First-principles data

Q: What does r²SCAN give for Ti₂CuIn (space group P4/mmm, tetragonal)?
A: The lowest q = 0 optical phonon frequency ν_opt (minus sign if imaginary) is 119.1 cm⁻¹.

Task: estimate the GW (G₀W₀@HSE06) result for Ga3AlNAs3 (space group Pmm2) (on the lattice of Ga3AlNP3).
Answer: calculated direct band gap 1.287 eV

Task: estimate the r²SCAN result for EuTi₂Ir₂ (space group I4/mmm, tetragonal).
Answer: volume per atom 20 Å³ per atom

Q: What does DD-RSH-CAM give for Y₃CuSnSe₇ (space group P6₃, hexagonal)?
A: The calculated direct band gap is 2.315 eV.

Q: What does HSE give for ordered Hg₀.₅Zn₀.₅S (space group I4̄2d, tetragonal) (under 4.5 GPa)?
A: The calculated direct band gap is 1.765 eV.

Q: What does DSH give for Sr4AsP11 (space group P1)?
A: The calculated energy band gap is 2.2 eV.

Q: What does PET-OMat-S (machine-learned potential) give for ordered Mg₀.₆Hg₀.₄O (space group R3̄m, rhombohedral)?
A: The lowest q = 0 optical phonon frequency ν_opt (minus sign if imaginary) is -85.22 cm⁻¹.

Q: What does PET-OMat-S+D3(BJ) (machine-learned potential) give for Ga3B2As4Sb (space group R3m)?
A: The incompressibility is 81 GPa.